Calculated properties

HgAg$_2$I$_2$ in C2/m / optB86b-vdW / crystallographic density D$_x$ 6.92 g cm⁻³
TaNd$_3$O$_7$ in C222$_1$ / DFT (r2SCAN) / crystallographic density D$_x$ 7.46 g cm⁻³ / energy above the lowest-energy combination of other phases -35 meV atom⁻¹
Au$_3$LaCa$_2$ in Cmmm / DFT (r2SCAN) / crystallographic density D$_x$ 9.11 g cm⁻³ / energy above the lowest-energy combination of other phases 36 meV atom⁻¹ / cohesive energy 3.89 eV atom⁻¹ / Fermi-level density of states 0.59 per eV per atom
GaLaTe$_2$ in P2$_1$/m / r2SCAN+rVV10 / crystallographic density D$_x$ 6.56 g cm⁻³ / energy above the lowest-energy combination of other phases 23 meV atom⁻¹ / cohesive energy 4.33 eV atom⁻¹
CoSi$_3$P$_3$ in P2$_1$ / r2SCAN+rVV10 / crystallographic density D$_x$ 3.67 g cm⁻³ / energy above the lowest-energy combination of other phases -19 meV atom⁻¹ / cohesive energy 4.63 eV atom⁻¹
D03 WTa$_3$ / r2SCAN+rVV10 / crystallographic density D$_x$ 17.52 g cm⁻³ / energy above the lowest-energy combination of other phases 23 meV atom⁻¹ / cohesive energy 8.40 eV atom⁻¹ / Fermi-level density of states 0.96 per eV per atom
InLa$_5$Te$_4$ in I4/m / r2SCAN+rVV10 / crystallographic density D$_x$ 6.41 g cm⁻³ / energy above the lowest-energy combination of other phases 0 meV atom⁻¹ / cohesive energy 4.99 eV atom⁻¹ / Fermi-level density of states 0.45 per eV per atom
CaLaFeSnO6 in Pc / DFT (r2SCAN) / crystallographic density D$_x$ 6.02 g cm⁻³ / energy above the lowest-energy combination of other phases 36 meV atom⁻¹ / cohesive energy 5.71 eV atom⁻¹